First-principles data

Formula; Symmetry; Method; Result
rubidium perchlorate (RbClO₄); Pnma; DFT-r2SCAN; "electron density-of-states effective mass 0.57 m_0; conduction-band effective DOS at room temperature 1.1e+19 per cm³; splitting between the lowest and second-lowest conduction bands 1.06 eV; effective mass of holes 21 m_0; mh* (DOS) 23 m_0; effective valence band density of states (300 K) 2.8e+21 per cm³"
Tl3VS4; I-43m; r2SCAN+rVV10; "electron density-of-states effective mass 5.9 m_0; conduction-band effective DOS at room temperature 3.6e+20 per cm³; splitting between the lowest and second-lowest conduction bands 0.08 eV; effective mass of holes 1.7 m_0; mh* (DOS) 6.3 m_0; effective valence band density of states (300 K) 4e+20 per cm³"
Ba₂YInS₅; Cmc2₁; r2SCAN+rVV10; "electron density-of-states effective mass 0.36 m_0; conduction-band effective DOS at room temperature 5.5e+18 per cm³; splitting between the lowest and second-lowest conduction bands 0.33 eV; effective mass of holes 1.4 m_0; mh* (DOS) 1.7 m_0; effective valence band density of states (300 K) 5.5e+19 per cm³"
Ca₅Ge₂N₆; C2/m; DFT-r2SCAN; "electron density-of-states effective mass 0.35 m_0; conduction-band effective DOS at room temperature 5.1e+18 per cm³; splitting between the lowest and second-lowest conduction bands 0.75 eV; effective mass of holes 2.2 m_0; mh* (DOS) 3.6 m_0; effective valence band density of states (300 K) 1.7e+20 per cm³"
BaBeTh₂N₄; Cmcm; DFT-r2SCAN; "electron density-of-states effective mass 0.57 m_0; conduction-band effective DOS at room temperature 1.1e+19 per cm³; splitting between the lowest and second-lowest conduction bands 0.50 eV; effective mass of holes 1.9 m_0; mh* (DOS) 5.5 m_0; effective valence band density of states (300 K) 3.2e+20 per cm³"
C12H13ClN2OS; P-1; r2SCAN+rVV10; "electron density-of-states effective mass 9.6 m_0; conduction-band effective DOS at room temperature 7.5e+20 per cm³; splitting between the lowest and second-lowest conduction bands 0.01 eV; effective mass of holes 42 m_0; mh* (DOS) 15 m_0; effective valence band density of states (300 K) 1.5e+21 per cm³"
C₁₄H₂₆CdN₂O₁₄S₂; P1̄; r2SCAN+rVV10; "electron density-of-states effective mass 5.2 m_0; conduction-band effective DOS at room temperature 3e+20 per cm³; splitting between the lowest and second-lowest conduction bands 1.14 eV; effective mass of holes 3.0 m_0; mh* (DOS) 7.0 m_0; effective valence band density of states (300 K) 4.6e+20 per cm³"
Rb₃LiNp₃S₈; R3̄m; r2SCAN+rVV10; "electron density-of-states effective mass 6.2 m_0; conduction-band effective DOS at room temperature 3.9e+20 per cm³; gap to the next-higher conduction band in the same spin channel 0.06 eV; effective mass of holes 8.1 m_0; mh* (DOS) 6.0 m_0; effective valence band density of states (300 K) 3.7e+20 per cm³"